compound; symmetry; method; result
NiYSb; P6_3mc, no. 186; r²SCAN; density of states at the Fermi level 0.092 per eV per atom
K2NaLaF6; P21/c; r²SCAN; energy separation between the two highest valence bands 0.00 eV
Pd6SrSi4; P-6m2, no. 187; r²SCAN; mean atomic volume 16 Å³/atom
BaNiGa; P213; r²SCAN; "avg. Bader charge (Ba) 1.16 e; avg. Bader charge (Ni) -0.78 e; avg. Bader charge (Ga) -0.38 e"